Within SG4, Sc6Al2CO in Fm-3m is found to have a density of states within about 0.4 eV of the Fermi level of 0.457 states/eV per atom.

Within mBEEF, Ge at the Si position (site 2 of 4) in trigonal WSi<sub>4</sub>C<sub>5</sub> in P3m1 (1 in 16) is found to have a density of states within about 0.4 eV of the Fermi level of 0.190 states/eV per atom.

Within PBEsol, Mn at the Al position in hexagonal aluminum diboride in P6/mmm (1 in 24) is found to have a density of states within about 0.4 eV of the Fermi level of 0.140 states/eV per atom, a spin polarisation near the Fermi level of 4.37 %, a net spin moment of the cell of 2.059 μB and a largest spin moment on one atom of 1.857 μB.

monoclinic La<sub>4</sub>PdRh<sub>3</sub> in Cm was studied in PBEsol, where its density of states within about 0.4 eV of the Fermi level equals 0.490 states/eV per atom, its shear modulus (Hill average) equals 20.06 GPa, its Young's modulus (Hill average) equals 55.77 GPa, its highest zone-centre vibration of the computed cell equals 144.8 cm⁻¹, its energy of mixing from LaRh and LaPd in the Cmcm structure equals -14.77 meV/atom and its Poisson's ratio (Hill average) equals 0.390.